DFT results

compound  space group  system  functional  V/N [Å³ per atom]
ordered Cs1.5Rb0.5AuP  Pm  under biaxial strain of -1.5% in the (001) plane  PBEsol  32.3
ordered Ti2Ge0.5Si0.5C  P-6m2  -  PBEsol  12.8